Computed values

- hexagonal wurtzite Zn$_{0.67}$Mg$_{0.33}$O with 8.33% anion-site Se doping, fully relaxed, single Zn$_{32}$Mg$_{16}$O$_{44}$Se$_4$ SQS: PBEsol (remark: the same calculation in r2SCAN+rVV10 missed its lab check) high-frequency relative permittivity ε$_∞$ perpendicular to c 4.50, ε$_∞$ parallel to c 4.67
- w-Al$_{0.75}$Sc$_{0.25}$N:La with La at 16.7% of cation sites, (0001) thin film under -2% biaxial strain, one quasirandom Al$_{28}$Sc$_{12}$La$_8$N$_{48}$ supercell: PBEsol (remark: the same calculation in r2SCAN+rVV10 missed its lab check) high-frequency relative permittivity ε$_∞$ perpendicular to c 6.28, ε$_∞$ parallel to c 6.42
- w-AlN:Y with Y at 16.7% of cation sites, fully relaxed, single Al$_{40}$Y$_8$N$_{48}$ SQS: r2SCAN (remark: the same calculation in r2SCAN+rVV10 missed its lab check) high-frequency relative permittivity ε$_∞$ perpendicular to c 4.70, ε$_∞$ parallel to c 4.83
- wurtzite GaN co-doped with Ca (8.33% of cation sites) and Ta (4.17% of cation sites), fully relaxed, single Ga$_{42}$Ca$_4$Ta$_2$N$_{48}$ SQS: PBEsol (remark: the same calculation in r2SCAN+rVV10 missed its lab check) high-frequency relative permittivity ε$_∞$ perpendicular to c 6.10, ε$_∞$ parallel to c 6.29
- w-Al$_{0.67}$Sc$_{0.33}$N:La with La at 16.7% of cation sites, (0001) thin film under +1% biaxial strain, one quasirandom Al$_{24}$Sc$_{16}$La$_8$N$_{48}$ supercell: r2SCAN (remark: the same calculation in r2SCAN+rVV10 missed its lab check) high-frequency relative permittivity ε$_∞$ perpendicular to c 5.79, ε$_∞$ parallel to c 5.93
- wurtzite ZnO co-doped with Na (4.17% of cation sites) and Y (4.17% of cation sites), fully relaxed, single Zn$_{44}$Na$_2$Y$_2$O$_{48}$ SQS: LDA (remark: the same calculation in r2SCAN+rVV10 missed its lab check) high-frequency relative permittivity ε$_∞$ perpendicular to c 4.78, ε$_∞$ parallel to c 4.84
- w-AlN:Y with Y at 33.3% of cation sites, (0001) thin film under +2% biaxial strain, one quasirandom Al$_{32}$Y$_{16}$N$_{48}$ supercell: LDA (remark: the same calculation in r2SCAN+rVV10 missed its lab check) high-frequency relative permittivity ε$_∞$ perpendicular to c 5.64, ε$_∞$ parallel to c 5.75
- w-Al$_{0.75}$Sc$_{0.25}$N:Ga with Ga at 16.7% of cation sites, (0001) thin film under +2% biaxial strain, one quasirandom Al$_{28}$Sc$_{12}$Ga$_8$N$_{48}$ supercell: r2SCAN (remark: the same calculation in r2SCAN+rVV10 missed its lab check) high-frequency relative permittivity ε$_∞$ perpendicular to c 5.01, ε$_∞$ parallel to c 5.22
- wurtzite GaN co-doped with Li (8.33% of cation sites) and Nb (8.33% of cation sites), fully relaxed, single Ga$_{40}$Li$_4$Nb$_4$N$_{48}$ SQS: HSE06 (remark: the same calculation in r2SCAN+rVV10 missed its lab check) high-frequency relative permittivity ε$_∞$ perpendicular to c 5.46, ε$_∞$ parallel to c 5.71
- wurtzite Al$_{0.67}$Sc$_{0.33}$N co-doped with Zn (4.17% of cation sites) and Si (4.17% of cation sites), fully relaxed, single Al$_{28}$Sc$_{16}$Si$_2$Zn$_2$N$_{48}$ SQS: r2SCAN+rVV10 (remark: this method missed its lab check) high-frequency relative permittivity ε$_∞$ perpendicular to c 5.05, ε$_∞$ parallel to c 5.30
- w-GaN:In with In at 4.17% of cation sites, fully relaxed, single Ga$_{46}$In$_2$N$_{48}$ SQS: LDA (remark: the same calculation in r2SCAN+rVV10 missed its lab check) high-frequency relative permittivity ε$_∞$ perpendicular to c 5.74, ε$_∞$ parallel to c 5.92
- wurtzite GaN with Sr on 12.5% of the cation sites and Hf on 12.5% of the cation sites, stress-free, one quasi-random Ga36Sr6Hf6N48 cell: LDA (remark: the same calculation in r2SCAN+rVV10 missed its lab check) high-frequency relative permittivity ε$_∞$ perpendicular to c 6.37, ε$_∞$ parallel to c 6.51